| Compound | System | Theory | Remark | Initial-state O 1s core-level shift (CLS) from the mean O binding energy in the defect-free film [eV] | Initial-state O 1s core-level binding energy shift relative to the same atom in the defect-free structure [eV] |
|---|---|---|---|---|---|
| amorphous InGaZnO4 generated with a cooling rate of 3 K/ps | O atom (bonded to 1 In and 3 Zn; 2.88 Å from the defect) at an O vacancy holding one H (charge +1; as H on metal; the missing O was bonded to 1 Ga and 3 Zn; nearest metals Ga at 1.8 Å, Zn at 1.9 Å, Zn at 2.9 Å, Zn at 3.1 Å and Ga at 3.3 Å) | DFT (r2SCAN) | not checked against measurements; a learned potential made the glass; includes a lasting rearrangement of the glass; without the cell's charged background, about 0.2 eV higher per unit of positive charge; with the core hole its sign may differ | 0.31 | 0.27 |